Task: estimate the DFT (r2SCAN) result for Sr2B2S5 (P1, #1).
Answer: powder SHG coefficient 7.02 pm/V, max. d_SHG (all polarizations parallel) 13.6 pm/V and nonlinear optical Miller delta δ_M 0.276 pm/V